[GGA-PBEsol] the fcc Rh(111) / 2 atomic planes of hcp Ti(0001) / fcc Rh(111) junction, listed from the bottom up, matched at 16:13:16 surface cells, strained by up to 1%, each crystal's close-packed rows turned from the last one's by 14° then 14°, the two leads twinned (remark: the same calculation in r2SCAN missed its lab check; an idealized interface; a lower structure may exist): interfacial adhesion energy between the Ti and the upper Rh = 5.58 J/m^2
[PBEsol ΔSCF on r2SCAN+rVV10 geometries] amorphous SiO2 with 4.1 OH per nm², C atom (in a molecule with no bond to the surface; bonded to 3 H and C; C-C 1.53 Å; one of 2 alike) of intact adsorbed Zr(NEtMe)4, coverage 0.69 per nm² (remark: its lab check passed, but had no case like this; one small patch, and a learned potential made the glass; the surface is metastable, as it has a lower form; at best metastable, as a reacted form is lower): C 1s binding energy (referenced to the vacuum level of the adsorbate-free surface, calibrated to one measured line) = 290.63 eV
[GGA-PBEsol] Zn/Hf co-substituted wurtzite AlN with cation-site fractions of 8.33% Zn and 8.33% Hf, (0001) film at +1% biaxial strain, one quasi-random Al40Zn4Hf4N48 cell (remark: not checked against measurements): ε_⊥^S (static, E ⊥ c) = 9.26, ε_33^S (static) = 12.54
[HSE06 on r2SCAN+rVV10 geometries] polar orthorhombic (Pca21) HfO2, clamped to the polar phase's (111) plane at +3% biaxial strain, in its own lowest orientation (remark: not checked against measurements): calculated band gap = 6.09 eV
[PBE0-D3(BJ)//ωB97X-D3(BJ)] polar dissociation of an isolated MoCl3(NH2) molecule to MoCl3⁺ and NH2⁻ by electron impact (remark: not checked against measurements): thermodynamic energy threshold E_thr at 0 K = 11.47 eV
[r²SCAN] amorphous 1:1:2 indium-gallium-zinc oxide, O atom (bonded to 2 Ga and 1 Zn; 3.84 Å from the defect) at interstitial H (charge -1; as H on metal; nearest metals Zn at 1.7 Å, Zn at 1.9 Å, In at 2.2 Å, Zn at 2.7 Å and Ga at 3.5 Å) (remark: such values missed their lab check; a learned potential made the glass; usually not the lowest form at this charge): ¹⁷O quadrupolar coupling constant C_Q = 5.90 MHz, EFG asymmetry parameter η = 0.18
[PBEsol (partly with r2SCAN force constants) + T-matrix and Boltzmann transport] zinc-blende BP (F-43m), Y on B's site, neutral, Y relaxed off the site, 1e20 defects/cm³ (remark: the same calculation in r2SCAN missed its lab check; may not be converged in the phonon mesh; from a small supercell, whose images affect the defect strongly): lattice thermal conductivity reduction at 300 K = 78 %, additional thermal resistivity at 300 K = 7.3 m K/kW
[RPBE//rev-vdW-DF2] reaction Ir(C2H4)2(Cp)* → Ir(cyclo[CCHCHCHCH])(C2H4)2* + H* on Ir(211) (remark: it probably has a faster way to split; no saddle was found on the path): barrier along the proposed path, relative to the adsorbed reactant = 0.47 eV, apparent barrier along the proposed path, referenced to the gas-phase reactant = -0.44 eV
[PBEsol + defect scattering theory] Rh (Fm-3m), P_i defect: residual resistivity per atomic percent in the dilute limit = 3.67 μΩ cm per at.%
[rev-vdW-DF2] saddle point for C migration into the Si-terminated (111) surface of NiSi2, 2.0 C atoms/nm², between its most stable site up to 2.58 Å deep and that 2.58 to 5.16 Å deep: maximum relaxation distance of any host atom = 0.54 Å, lattice distortion energy of the host = 1.99 eV
[r²SCAN] a-Ga-Zn-O (cation ratio Ga:Zn = 5:1), Zn atom (neighbours O at 1.86, 1.89 and 1.91 Å; nearest metal Zn at 2.89 Å; 1.98 Å from the defect) at an O vacancy (charge +1; the missing O was bonded to 2 Ga and 2 Zn; nearest metals Ga at 1.8 Å, Zn at 2.0 Å, Zn at 2.2 Å, Ga at 2.3 Å and Ga at 3.2 Å) (remark: not checked against measurements; a learned potential made the glass; the isotropic part lacks core polarization; this form is never the stable one in HSE06): contact hyperfine coupling to the Zn-67 nucleus = 16.3 MHz, principal value of A(⁶⁷Zn) with the smallest magnitude = 9.8 MHz, intermediate-magnitude ⁶⁷Zn A-tensor principal component = 13.0 MHz, ⁶⁷Zn hyperfine coupling A_zz (largest-magnitude principal value) = 26.2 MHz
[r2SCAN-D4//ωB97X-D3(BJ)] gas-phase dissociative electron attachment e⁻ + 4-FC6H4NH2 → C6H6N⁻ (SMILES Nc1cc[c]cc1) + F, parent molecule: 4-fluoroaniline (remark: not checked against measurements): thermodynamic energy threshold E_thr at 0 K = 4.54 eV
[LDA] wurtzite GaN alloyed with Yb at 33.3% of the cation sites, stress-free, one quasi-random Ga32Yb16N48 cell (remark: not checked against measurements): a = 3.340 Å, unit-cell parameter c = 5.219 Å
[ωB97X-D3(BJ)] gaseous MoClBr4⁻, triplet, anion of: tetrabromochloromolybdenum: q_Hirshfeld(Mo) = 0.43 e, q_Hirshfeld(Cl) = -0.23 e, lowest Br Hirshfeld atomic charge = -0.38 e, highest Hirshfeld charge on any Br atom = -0.22 e, Hirshfeld N_α − N_β for the Mo atom = 1.66, Hirshfeld N_α − N_β for the Cl atom = 0.05
[r2SCAN with semicore states] amorphous 4:1:1 indium-gallium-zinc oxide, O atom (bonded to 2 In and 1 Zn at 1.96 to 2.12 Å), defect-free, quenched sample 2 (remark: such values missed their lab check; a learned potential made the glass): ¹⁷O quadrupolar coupling constant C_Q = 5.89 MHz
[r²SCAN] a-InGaZnO4 cooled at a rate of 3 × 10¹² K/s, In atom (neighbours O at 2.10, 2.12, 2.16, 2.23, 2.24 and 2.41 Å; nearest metal Zn at 2.95 Å; 4.71 Å from the defect) at an O vacancy (charge +1; the missing O was bonded to 1 Ga and 3 Zn; nearest metals Ga at 1.8 Å, Zn at 2.1 Å, Zn at 2.9 Å, Zn at 3.1 Å and Ga at 3.3 Å) (remark: a learned potential made the glass; it may ionize in a larger cell; this form is never the stable one in HSE06): local s spin magnetization inside the PAW sphere = 0.002 electrons, p-orbital spin population in the atom's PAW sphere = 0.001 electrons, local d spin magnetization in the PAW sphere = 0.000 electrons
[LDA] parallel bilayer of H-MoTe2 midway between AbA BcB and AbA CaC stacking, at -2% biaxial strain, sites lettered from the bottom, anions in capitals (remark: not checked against measurements): ΔE relative to AbA BcB stacking = 23.00 meV per unit cell, interlayer separation measured between the facing planes of atoms = 3.567 Å
[vdW-DF2] SiMe3(OH) adsorbed on bare Ru(0001), coverage 0.99 per nm², intact (remark: the same calculation in r2SCAN+rVV10 missed its lab check): adsorption energy, negative when adsorption is favourable = -0.69 eV
[HSE] polar orthorhombic (Pca21) ZrO2 with Ce on 6.25% of the cation sites, with the dopants filling adjacent cation planes in turn, normal to the polar phase's c axis, stress-free, Zr30Ce2O64 cell (remark: not checked against measurements): bulk modulus (Voigt–Reuss–Hill average) = 206 GPa, shear modulus (Voigt–Reuss–Hill average) = 104 GPa
[scalar-relativistic r2SCAN] single gas-phase pair of neutral He and Ar atoms, lowest electronic state found, spin-unrestricted: ⟨S^2⟩ at 2 Å separation = 0.00, ⟨S^2⟩ at 2.2 Å separation = 0.00, ⟨S^2⟩ at 2.4 Å separation = 0.00, ⟨S^2⟩ at 2.6 Å separation = 0.00, ⟨S^2⟩ at 2.8 Å separation = 0.00
[r²SCAN] CoSi (P213), free-standing 1.31 nm thick (100) film, 24 atomic layers, both faces Co/Si-terminated and cut 0.87 Å above the next Co/Si layer, 300 K, current along the less conductive in-plane <100> axis (remark: not checked against measurements; magnetic here, unlike the bulk, perhaps spuriously; functionals differ widely on its moments): conductance per unit width in the ballistic limit (Fermi energy shifted by -0.2 eV) = 3.50 G₀/nm, conductance per unit width in the ballistic limit (Fermi energy shifted by -0.1 eV) = 3.03 G₀/nm, conductance per unit width in the ballistic limit (Fermi energy shifted by +0.1 eV) = 2.45 G₀/nm, conductance per unit width in the ballistic limit (Fermi energy shifted by +0.2 eV) = 2.65 G₀/nm
[ωB97X-D3(BJ)] the gas-phase silylation MoOCl4 + SiH4 → MoO(SiH3)Cl3 + HCl: Mo-Si distance (new bond, first product) = 2.56 Å, Mayer bond order (MBO) of the newly formed Mo–Si bond in the first product = 0.85, Mo Hirshfeld charge (first product) = 0.70 e, new H–Cl bond length in the second product = 1.28 Å, second-product Mayer bond order for the newly created H–Cl bond = 0.99
[r2SCAN+rVV10] amorphous Si40C44H60 (SiC:H, [H] = 42 at.%), reaction Si-C + HF → Si-F + H-C of one molecule with one Si-C bond, at one 1.89 Å bond picked as typical, with the attacked Si bonded to 4 C, and the leaving C to 2 H and 2 Si at angles of 105°, 107° and 115° to the bond (remark: the glass is a bond-switching model): ZPE correction to the energy of the reactant complex (relative to the isolated molecule and pristine glass) = 0.06 eV, ZPE correction to ΔE_rxn (relative to the separated gas molecule and glass) = 0.12 eV
[harmonic transition-state theory on RPBE//rev-vdW-DF2] H-H bond scission in adsorbed H2 to give 2 H* on Mo(110) precovered by 10.7 O nm⁻², 1.12 nm² cell (remark: the layer rearranges into a lower form than its reference; the layer has a lower arrangement that the search missed): 300 °C reverse rate constant per site at unit coverages, log10(k/s⁻¹) = 6.4